{"compound": "Si(100) 2×1 with both atoms of every dimer bearing one H", "system": "etch step H(g) → H (on its neighbour Si), with none of the surface's bonds parted (the first reaction of H• near the Si-Si back bond of (*Si)2SiH2; once the site has reacted with 1 H2), 1.18 nm^2 surface supercell", "method": "r2SCAN+rVV10", "length of the new Si-H bond in the product [Å]": 1.57}